Calculated properties

Compound	Method	Remark	Shortest distance to an Al atom at the bottom of the step [Å]	Magnitude of the Hirshfeld spin moment at the step's foot [Bohr magnetons]
single tungsten adatom at an A-type step, with its square microfacet, on Al(111)	r²SCAN+rVV10	the adatom is metastable, as it's lower once it enters or rearranges the surface	2.47	0.00